First-principles data

Compound & Case & Theory & Result \\
\hline
third transition state in the aqueous cleavage of the Si-Si bond of SiH(OSiH3)2-SiH3 (a cluster model of silicon's native oxide) by F⁻ with NH4⁺ & 3 further explicit waters, etchant at 1 mol/L, its parts already together, associative path; at this point: 2 H transfers & ωB97M-V/SMD//B3LYP-D4 & intrinsic atomic orbital partial charge on the central silicon atom 1.74 e; IAO atomic charge on the departing Si atom 0.04 e \\
the second intermediate in the aqueous cleavage of the Si-H bond of SiH(SiH3)(OH)-H (a cluster model of silicon) by OH⁻ & 3 further explicit waters, etchant at 1 mol/L, associative path; at this point: with the bond broken and a new group on the center & ωB97M-V/SMD//B3LYP-D4 & intrinsic atomic orbital partial charge on the central silicon atom 1.23 e; IAO atomic charge on the departing H atom -0.50 e \\
second intermediate in the aqueous cleavage of the Si-H bond of SiH(NH2)2-H (a cluster model of hydrogen-rich nitride or polysilazane) by OH⁻ & 3 further explicit waters, etchant at 1 mol/L, associative path; at this point: with the bond broken and a new group on the center & ωB97M-V/SMD//B3LYP-D4 & intrinsic atomic orbital partial charge on the central silicon atom 1.58 e; IAO atomic charge on the departing H atom -0.51 e; Si-O WBO (newly formed bond) 0.80 \\
the second intermediate in the aqueous cleavage of the Si-Si bond of Si(SiH3)F2-SiH3 (a cluster model of silicon) by F⁻ & 6 further explicit waters, etchant at 1 mol/L, associative path; at this point: with the bond broken and a new group on the center & ωB97M-V/SMD//B3LYP-D4 & intrinsic atomic orbital partial charge on the central silicon atom 1.64 e; IAO atomic charge on the departing Si atom -0.26 e; Si-O WBO (newly formed bond) 0.59 \\
second TS of H3PO4-promoted hydrolytic Si–Ge bond scission in aqueous SiH(GeH3)2-GeH3 (a molecular model of SiGe) & 3 further explicit waters, etchant at 1 mol/L, direct path with no adduct; at this point: 3 H transfers & ωB97M-V/SMD//B3LYP-D4 & intrinsic atomic orbital partial charge on the central silicon atom 0.74 e; IAO atomic charge on the departing Ge atom -0.11 e \\
the second intermediate in the aqueous cleavage of the Si-Si bond of Si(OH)3-Si(SiH3)3 (a cluster model of silicon) by OH⁻ & 3 further explicit waters, etchant at 1 mol/L, associative path; at this point: with the bond broken and a new group on the center & ωB97M-V/SMD//B3LYP-D4 & intrinsic atomic orbital partial charge on the central silicon atom 1.93 e; IAO atomic charge on the departing Si atom -0.53 e \\
the second intermediate in the aqueous cleavage of the Si-Si bond of SiH2F-SiH3 (a cluster model of silicon) by F⁻ with NH4⁺ & 3 further explicit waters, etchant at 1 mol/L, its parts already together, associative path; at this point: with the bond broken and a new group on the center & ωB97M-V/SMD//B3LYP-D4 & intrinsic atomic orbital partial charge on the central silicon atom 1.45 e; IAO atomic charge on the departing Si atom -0.23 e; Si-O WBO (newly formed bond) 0.41 \\
the fifth transition state in the aqueous cleavage of the Si-Si bond of SiH(NH2)2-SiH3 (a cluster model of silicon-rich nitride) by HF & 3 further explicit waters, etchant at 1 mol/L, associative path; at this point: H transfer & ωB97M-V/SMD//B3LYP-D4 & intrinsic atomic orbital partial charge on the central silicon atom 1.64 e; IAO atomic charge on the departing Si atom -0.07 e \\
third intermediate in the aqueous cleavage of the Si-Si bond of SiF3-Si(SiH3)(GeH3)2 (a cluster model of SiGe) by F⁻ & 3 further explicit waters, etchant at 1 mol/L, associative path; at this point: with the bond broken and a new group on the center & ωB97M-V/SMD//B3LYP-D4 & intrinsic atomic orbital partial charge on the central silicon atom 2.06 e; IAO atomic charge on the departing Si atom -0.40 e; Si-O WBO (newly formed bond) 0.67 \\
TS3 (aqueous Si–Ge cleavage by OH⁻, Si(GeH3)(OH)F-GeH3 cluster model of SiGe) & 3 further explicit waters, etchant at 1 mol/L, associative path; at this point: H transfer & ωB97M-V/SMD//B3LYP-D4 & intrinsic atomic orbital partial charge on the central silicon atom 1.60 e; IAO atomic charge on the departing Ge atom -0.11 e \\
second transition state in the aqueous cleavage of the Si-Si bond of Si(OH)-Si at a corner of a ten-atom cage cut from silicon and capped with H, as on a (111) face (a cluster model of silicon) by OH⁻ & 3 further explicit waters, etchant at 1 mol/L, associative path; at this point: Si-Si breaks and H transfer & ωB97M-V/SMD//B3LYP-D4 & intrinsic atomic orbital partial charge on the central silicon atom 1.10 e; IAO atomic charge on the departing Si atom -0.08 e \\
the third transition state in the aqueous cleavage of the Si-Si bond of SiH-Si at a corner of a ten-atom cage cut from silicon and capped with H, as on a (111) face (a cluster model of silicon) by OH⁻ with N(CH3)4⁺ & 3 further explicit waters, etchant at 1 mol/L, its parts already together, associative path; at this point: H transfer & ωB97M-V/SMD//B3LYP-D4 & intrinsic atomic orbital partial charge on the central silicon atom 0.70 e; IAO atomic charge on the departing Si atom -0.08 e \\
second intermediate in the aqueous cleavage of the Si-Si bond of Si(OH)3-Si(OH)3 (a cluster model of silicon) by OH⁻ & 3 further explicit waters, etchant at 1 mol/L, associative path; at this point: with the bond broken and a new group on the center & ωB97M-V/SMD//B3LYP-D4 & intrinsic atomic orbital partial charge on the central silicon atom 1.92 e; IAO atomic charge on the departing Si atom 0.80 e \\
the second intermediate in the aqueous cleavage of the Si-Si bond of SiH(SiH3)(OH)-SiH3 (a cluster model of silicon) by F⁻ with NH4⁺ & 3 further explicit waters, etchant at 1 mol/L, its parts already together, associative path; at this point: with the bond broken and a new group on the center & ωB97M-V/SMD//B3LYP-D4 & intrinsic atomic orbital partial charge on the central silicon atom 1.26 e; IAO atomic charge on the departing Si atom -0.25 e; Si-F WBO (newly formed bond) 0.58 \\
second intermediate in the aqueous cleavage of the Si-Si bond of Si(SiH3)2F-SiH3 (a cluster model of silicon) by water (helped by H3PO4) & 3 further explicit waters, etchant at 1 mol/L, associative path; at this point: with the bond broken and a new group on the center & ωB97M-V/SMD//B3LYP-D4 & intrinsic atomic orbital partial charge on the central silicon atom 1.07 e; IAO atomic charge on the departing Si atom -0.19 e; Si-O WBO (newly formed bond) 0.78 \\
third transition state in the aqueous cleavage of the Si-Si bond of SiHF-Si on an edge of a ten-atom cage cut from silicon and capped with H, as on a (100) face (a cluster model of silicon) by water (helped by H3PO4) & 3 further explicit waters, etchant at 1 mol/L, associative path; at this point: 3 H transfers & ωB97M-V/SMD//B3LYP-D4 & intrinsic atomic orbital partial charge on the central silicon atom 1.29 e; IAO atomic charge on the departing Si atom -0.25 e \\